DFT results

Within HSE06, intermetallic TaNb₂Mo₂Rh in I4mm (at 4 GPa) is found to have a D(E) averaged from about 0.4 eV below to about 0.4 eV above EF of 0.464 states/eV per atom. Within PET-OMat-S (machine-learned potential), strontium nickel copper silicide (SrNiCuSi) in P6̄m2 is found to have a min. optical phonon freq. at Γ (imag. as negative) of 46.48 cm⁻¹. AuIn3As2Te2 in P-4m2 (at 6 GPa) was studied in PBEsol (remark: without LO-TO splitting), where its highest phonon wavenumber at q = 0 (without LO–TO splitting) equals 239 cm⁻¹. Within r²SCAN+SOC, Ca₃PBrI₂ in Pm is found to have a hole effective mass (harmonic mean over directions) of 1.372 m0. ordered Cd₀.₂₅Zn₀.₇₅Se₀.₇₅Te₀.₂₅ in Cm was studied in LDA (remark: doubtful: it includes the strain energy of another functional's geometry), where its formation energy per atom equals -0.51 eV/atom. intermetallic TiAgZnAl in Pmmm was studied in BLYP, where its formation energy per atom equals -0.16 eV/atom. manganese silicide (Mn₅Si) in Cmmm was studied in PET-OMat-S (machine-learned potential), where its min. optical phonon freq. at Γ (imag. as negative) equals 153.8 cm⁻¹. Ga₃AlN₃Sb in Cm (-2.4% biaxial strain in the (001) plane) was studied in PBEsol, where its min. optical phonon freq. at Γ (imag. as negative) equals 109.5 cm⁻¹.